Simulation summary

## orthorhombic Ba-Pd-Zn compound Ba3Pd3Zn2 in Cmcm, no. 63
r²SCAN results
permittivity at 633 nm (ε1): -3.0
permittivity at 633 nm (ε2): 13

## tetragonal samarium chromium silicide (SmCr2Si2) in I4/mmm, no. 139
r²SCAN results
interband ε2 (3 eV): 17
interband ε2 (5 eV): 7.5

## tetragonal Hf2Fe2CoIrAl2 in P-4m2, no. 115
r²SCAN results
quadrupole coupling size (Co): 3.04 MHz
highest NQR line (Co): 0.652 MHz
field gradient Vzz (Al): 0.29 ×10²¹ V/m²
field gradient's asymmetry (Al): 0.88
quadrupole coupling size (Al): 1.02 MHz
highest NQR line (Al): 0.276 MHz

## orthorhombic Hf-Zr-Sn compound Hf2ZrSn in Cmcm, no. 63
r²SCAN results
unscreened plasma energy of free electrons: 2.68 eV
least unscreened plasma energy over polarisations: 2.10 eV
lowest plasmon: 15.93 eV
sunlight absorbed by an opaque piece: 46 %
daylight through a 10 nm film: 25 %
width of hyperbolic range: 0.00 eV

## monoclinic CsFe4HC13O13 in Cc, no. 9
HSE06 results
theoretical band gap: 2.68 eV

## hexagonal Zr6SiBi2 in P-62m, no. 189
r²SCAN results
remark: metallic, and in good metals electrons carry most of the heat
bulk over shear modulus: 1.95
longitudinal sound speed: 4.82 km/s
transverse sound speed: 2.66 km/s
mean sound speed: 2.96 km/s
Debye temperature: 312 K
minimum lattice thermal conductivity: 0.71 W/(m K)

## tetragonal V-Mn-Ga compound V5Mn4Ga in P4/mmm, no. 123
r²SCAN results
electrons per atom (filled shells, Ga 4p): 2.6
band centre from the Fermi level (filled shells, Ga 4p): -3.31 eV

## BaPd2AsP in I4/mmm
r²SCAN results
nearest neighbours (Pd–P): 2.43 Å
nearest neighbours (Pd–As): 2.62 Å
nearest neighbours (Ba–P): 3.37 Å

## monoclinic C8H10N4NiO6 in P21/c, no. 14
r²SCAN+rVV10 results
electrons per atom (filled shells, Ni 3d): 8.3
band centre from the valence band top (filled shells, Ni 3d): -1.15 eV
electrons per atom (filled shells, C 2p): 2.6
band centre from the valence band top (filled shells, C 2p): -5.36 eV
electrons per atom (filled shells, O 2p): 4.8
band centre from the valence band top (filled shells, O 2p): -3.91 eV

## Pd2PbBi in Cmc21
r²SCAN results
states at Fermi level with spin-orbit coupling: 0.37 per eV per atom

## monoclinic thallium magnesium vanadium bromide (TlMgVBr6) in C2, no. 5
r²SCAN+U+rVV10 results
band centre from the valence band top (filled shells, Br 4p): -2.01 eV

## tetragonal Ca-Mg-In compound Ca3MgIn4 in P4/mmm, no. 123
r²SCAN results
volume: 26.7 Å³/atom

## HfRhSi2 in Pnma
r²SCAN results
field gradient Vzz (Hf): -7.99 ×10²¹ V/m²
field gradient's asymmetry (Hf): 0.19
quadrupole coupling size (Hf): 651 MHz
highest NQR line (Hf): 139 MHz
field gradient Vzz (Rh): 1.39 ×10²¹ V/m²
field gradient's asymmetry (Rh): 0.81

## Mg3GeTe4 in I-42m
r²SCAN+rVV10 results
electron mass (in the ab plane): 0.36 m_e
electron mass (along c): 1.9 m_e

## Ac(NO3)(OH)2 in P21
r²SCAN+rVV10 results
electrons per atom (filled shells, Ac 6d): 1.0
band centre from the valence band top (filled shells, Ac 6d): -2.60 eV
electrons per atom (filled shells, Ac 5f): 0.4
band centre from the valence band top (filled shells, Ac 5f): -2.31 eV
electrons per atom (filled shells, N 2p): 1.8
band centre from the valence band top (filled shells, N 2p): -7.81 eV

## PdAuSb4 in P21/c
r²SCAN results
electrons per atom (filled shells, Sb 5p): 3.3
band centre from the Fermi level (filled shells, Sb 5p): -3.30 eV

## monoclinic Tl3NpGe2Se6 in C2/m, no. 12
r²SCAN+rVV10 results
sizes of spin moments (with spin-orbit coupling, Np): 2.82 μB

## ScNiAl4 in Pmma
r²SCAN results
volume: 16.0 Å³/atom

## RbTiP2O7 in P21/c
HSE06 results
sizes of the largest moments within atomic spheres (Ti): 0.71 μB

## Y3Pt3Si2 in Pnma
r²SCAN results
states at the Fermi level: 0.43 per eV per atom

## orthorhombic thallium calcium indium bromide (Tl2CaInBr5) in Cmc21, no. 36
r²SCAN+rVV10 results
nearest neighbours (Ca–Br): 2.85 Å
nearest neighbours (In–Br): 3.09 Å
nearest neighbours (Tl–Br): 3.19 Å

## hexagonal Ca2AsP in P-6m2, no. 187
r²SCAN+rVV10 results
theoretical band gap: 0.22 eV

## monoclinic Mg-Hf-Zr compound Mg14HfZr in Pm, no. 6
r²SCAN results
plasma frequency: 4.33 eV
rms Fermi velocity: 5.91 ×10⁵ m/s
resistivity times mean free path: 17.1 ×10⁻¹⁶ Ω m²
lowest plasma frequency: 3.68 eV
highest plasma frequency: 4.86 eV
resistivity times mean free path along best axis: 12.7 ×10⁻¹⁶ Ω m²

## triclinic C12H8Br2HgN4 in P-1, no. 2
r²SCAN+rVV10 results
electrons per atom (filled shells, Hg 5d): 9.9
band centre from the valence band top (filled shells, Hg 5d): -5.07 eV
electrons per atom (filled shells, C 2p): 2.7
band centre from the valence band top (filled shells, C 2p): -4.89 eV
electrons per atom (filled shells, N 2p): 3.6
band centre from the valence band top (filled shells, N 2p): -3.25 eV

## Mg3MnO4 in Cmmm
r²SCAN+U results
gap slope with pressure: 28.8 meV/GPa
theoretical gap slope with log volume: -4.74 eV
theoretical least direct gap slope with log volume: -4.74 eV
log moment slope with log volume: 0.08
hydrostatic bulk modulus: 164 GPa

## orthorhombic LiInGeO4 in Pnma, no. 62
r²SCAN results
mean Bader basin volume (Li): 3.2 Å³
mean Bader basin volume (In): 11.8 Å³
mean Bader basin volume (Ge): 7.9 Å³
mean Bader basin volume (O): 14.7 Å³

## hexagonal molybdenum sulfide (MoS2) in P-6m2, no. 187
HSE06 results
theoretical band gap: 1.76 eV

## monoclinic barium palladium antimonide (BaPd2Sb2) in P21/m, no. 11
r²SCAN+rVV10 results
wavelength (dip in reflectance): 480 nm
reflectance (dip in reflectance): 24 %

## tetragonal Mo-Ni-Pt compound MoNi4Pt4 in I4/mmm, no. 139
r²SCAN results
sizes of spin moments (with spin-orbit coupling, Ni): 0.63 μB
net spin moment (with spin-orbit coupling): 2.57 μB per formula unit

## Rh5Cu2GaB2 in P4/mbm
r²SCAN results
colour CIELAB (L*): 77
colour CIELAB (a*): 0.00
colour CIELAB (b*): 1
colour CIELAB (C*): 1

## monoclinic NbP2O7 in P21, no. 4
r²SCAN results
formation energy: -2.49 eV/atom

## SeS2 in C2
r²SCAN+rVV10 results
electron density of states mass: 1.2 m_e
effective density of conduction states at 300 K: 3.4e+19 per cm³
distance to the next conduction band: 0.02 eV
hole mass: 0.64 m_e
hole density of states mass: 1.6 m_e
effective density of valence states at 300 K: 5.2e+19 per cm³